film of CaHI(001) on Bi$_{12}$SiO$_{20}$(110) / r²SCAN+rVV10 with HSE06 band edges / valence band offset (CaHI relative to Bi$_{12}$SiO$_{20}$) -0.41 eV
film of TlSbTe$_2$(0001) on CdBr$_2$(0001) [4H polytype] / r²SCAN+rVV10 with HSE06 band edges / valence band offset (TlSbTe$_2$ relative to CdBr$_2$) 3.96 eV
Ag2BaSnSe4(010) on top of Ag5SbS4(110) / r²SCAN+rVV10 with HSE06 band edges / valence band offset (Ag$_2$BaSnSe$_4$ relative to Ag$_5$SbS$_4$) 0.94 eV / conduction band offset (Ag$_2$BaSnSe$_4$ relative to Ag$_5$SbS$_4$) 0.33 eV
film of GaP(111)A on GaAs(111)B, coincidence cell 4 / r²SCAN+rVV10 with HSE06 band edges (remark: not checked against measurements) / valence band offset (GaP relative to GaAs) -0.51 eV / conduction band offset (GaP relative to GaAs) 0.39 eV
P-4m2 Ga2AsP(100) [zincblende (110)] on P-4m2 AlInP2(112) [zincblende (110)], fit 3 / r²SCAN+rVV10 (remark: not checked against measurements) / valence band offset (Ga$_2$AsP relative to AlInP$_2$) 0.42 eV / conduction band offset (Ga$_2$AsP relative to AlInP$_2$) 0.01 eV
film of ZnSnP$_2$(110) on Ga$_2$AsP(112) [zincblende (110)], coincidence cell 3 / r²SCAN+rVV10 (remark: not checked against measurements) / valence band offset (ZnSnP$_2$ relative to Ga$_2$AsP) -0.09 eV / conduction band offset (ZnSnP$_2$ relative to Ga$_2$AsP) -0.20 eV
R-3c NdAlO3(0001) on R-3c Al2O3(01-12) / r²SCAN+rVV10 with HSE06 band edges (remark: 4f levels left out) / valence band offset (NdAlO$_3$ relative to Al$_2$O$_3$) -0.85 eV / conduction band offset (NdAlO$_3$ relative to Al$_2$O$_3$) -3.37 eV
P-4m2 InGaP2(112) [zincblende (110)] on I-42d CdSnP2(110), fit 3 / r²SCAN+rVV10 with HSE06 band edges (remark: not checked against measurements) / valence band offset (InGaP$_2$ relative to CdSnP$_2$) -0.05 eV / conduction band offset (InGaP$_2$ relative to CdSnP$_2$) 0.53 eV
film of hexagonal GaN(10$\bar{1}$0) on SrO$_2$(001) / r²SCAN+rVV10 with HSE06 band edges / valence band offset (GaN relative to SrO$_2$) 1.13 eV / conduction band offset (GaN relative to SrO$_2$) -0.37 eV
film of SrO(100) on Mg$_3$P$_2$(100) / r²SCAN+rVV10 with HSE06 band edges / valence band offset (SrO relative to Mg$_3$P$_2$) -1.41 eV / conduction band offset (SrO relative to Mg$_3$P$_2$) 1.13 eV
film of InGaP$_2$(100) [zincblende (110)] on SiGe(110) / r²SCAN+rVV10 with HSE06 band edges (remark: not checked against measurements) / valence band offset (InGaP$_2$ relative to SiGe) -0.65 eV / conduction band offset (InGaP$_2$ relative to SiGe) 0.13 eV
I-42d CuInTe2(001) on F-43m CuI(100), fit 2 / r²SCAN+rVV10 with dielectric-dependent hybrid r²SCAN band edges (remark: not checked against measurements) / valence band offset (CuInTe$_2$ relative to CuI) 0.41 eV / conduction band offset (CuInTe$_2$ relative to CuI) -1.75 eV
film of orthorhombic CaSnO$_3$(001) on rhombohedral BaTiO$_3$(11$\bar{2}$0) / r²SCAN+rVV10 with HSE06 band edges / valence band offset (CaSnO$_3$ relative to BaTiO$_3$) -0.13 eV / conduction band offset (CaSnO$_3$ relative to BaTiO$_3$) 0.41 eV
P63/mmc GaS(0001) on I-42d AgAlSe2(103) / r²SCAN+rVV10 with HSE06 band edges / valence band offset (GaS relative to AgAlSe$_2$) 0.20 eV / conduction band offset (GaS relative to AgAlSe$_2$) 0.17 eV
Pnma YCuS2(100) on P63mc ZnS(10-10) [4H polytype] / r²SCAN+rVV10 with HSE06 band edges / valence band offset (YCuS$_2$ relative to ZnS) 0.55 eV / conduction band offset (YCuS$_2$ relative to ZnS) -0.24 eV
film of ZnGeAs$_2$(110) on AlInAs$_2$(112) [zincblende (110)], coincidence cell 2 / r²SCAN+rVV10 with dielectric-dependent hybrid r²SCAN band edges (remark: not checked against measurements) / valence band offset (ZnGeAs$_2$ relative to AlInAs$_2$) 0.35 eV / conduction band offset (ZnGeAs$_2$ relative to AlInAs$_2$) -0.27 eV
F-43m GaSb(100) on F-43m InP(100), fit 2 / r²SCAN+rVV10 / valence band offset (GaSb relative to InP) 0.99 eV
film of BaPdS$_2$(110) on GaS(0001) / r²SCAN+rVV10 with HSE06 band edges / valence band offset (BaPdS$_2$ relative to GaS) 1.27 eV / conduction band offset (BaPdS$_2$ relative to GaS) 0.20 eV
film of PrN(100) on RbH(100) / r²SCAN+rVV10 with HSE06 band edges (remark: 4f levels left out) / valence band offset (PrN relative to RbH) 2.04 eV / conduction band offset (PrN relative to RbH) -1.44 eV
Fm-3m ZrO2(110) on I23 Bi12SiO20(110) / r²SCAN+rVV10 with HSE06 band edges / valence band offset (ZrO$_2$ relative to Bi$_{12}$SiO$_{20}$) -0.84 eV
film of TeO$_2$(101) on AlN(10$\bar{1}$0) / r²SCAN+rVV10 with HSE06 band edges / valence band offset (TeO$_2$ relative to AlN) -0.90 eV / conduction band offset (TeO$_2$ relative to AlN) -2.42 eV
film of HfO$_2$(010) (Pbca) on Sr$_3$P$_2$O$_8$(01$\bar{1}$2) / r²SCAN+rVV10 with HSE06 band edges / valence band offset (HfO$_2$ relative to Sr$_3$P$_2$O$_8$) -0.31 eV / conduction band offset (HfO$_2$ relative to Sr$_3$P$_2$O$_8$) -1.84 eV
film of trigonal La$_2$O$_3$(0001) on Bi$_4$Si$_3$O$_{12}$(110) / r²SCAN+rVV10 with HSE06 band edges / valence band offset (La$_2$O$_3$ relative to Bi$_4$Si$_3$O$_{12}$) 0.28 eV
Fdd2 TiP2S6(110) on R-3m ScAlCO(01-12) / r²SCAN+rVV10 with HSE06 band edges / valence band offset (TiP$_2$S$_6$ relative to ScAlCO) -1.61 eV / conduction band offset (TiP$_2$S$_6$ relative to ScAlCO) -0.45 eV
film of Tm$_2$O$_2$S(0001) on GaP(111)B / r²SCAN+rVV10 with HSE06 band edges (remark: 4f levels left out) / valence band offset (Tm$_2$O$_2$S relative to GaP) -0.80 eV / conduction band offset (Tm$_2$O$_2$S relative to GaP) 1.12 eV
P2/c GdTaO4(001) on P4/nmm SnO(001) / r²SCAN+rVV10 with HSE06 band edges (remark: 4f levels left out) / valence band offset (GdTaO$_4$ relative to SnO) -3.65 eV / conduction band offset (GdTaO$_4$ relative to SnO) 1.71 eV
Pnma Ca2Ge(001) on Pna21 CdP2(100) / r²SCAN+rVV10 with HSE06 band edges / valence band offset (Ca$_2$Ge relative to CdP$_2$) 1.06 eV / conduction band offset (Ca$_2$Ge relative to CdP$_2$) -0.36 eV
film of CuInSe$_2$(110) on AlAs(110) / r²SCAN+rVV10 / valence band offset (CuInSe$_2$ relative to AlAs) 0.51 eV
film of IrP$_3$(100) on SrTiN$_2$(001) / r²SCAN+rVV10 with HSE06 band edges / valence band offset (IrP$_3$ relative to SrTiN$_2$) 1.02 eV / conduction band offset (IrP$_3$ relative to SrTiN$_2$) -0.20 eV
film of GaP(110) on cubic ZnS(110) / r²SCAN+rVV10 / valence band offset (GaP relative to ZnS) 0.92 eV [observed: the interface of ZnS with GaP: valence band offset 0.83 eV (GaP's edge is the higher)]
film of cubic ZrO$_2$(110) on RbIO$_3$(11$\bar{2}$0) / r²SCAN+rVV10 with HSE06 band edges / valence band offset (ZrO$_2$ relative to RbIO$_3$) 0.04 eV / conduction band offset (ZrO$_2$ relative to RbIO$_3$) 1.45 eV
I4/mmm SrO2(001) on P-3m1 Hf2N2S(01-11) / r²SCAN+rVV10 with HSE06 band edges / valence band offset (SrO$_2$ relative to Hf$_2$N$_2$S) -2.54 eV / conduction band offset (SrO$_2$ relative to Hf$_2$N$_2$S) 0.41 eV